First-principles data

formula & space group & functional & remark & alloy formation enthalpy from the P2/c parent compounds AuAgS₄ and AuCuS₄ [meV atom⁻¹] \\
\hline
Au2CuAgS8 & P2 & LDA & doubtful: it includes the strain energy of another functional's geometry & 13.91 \\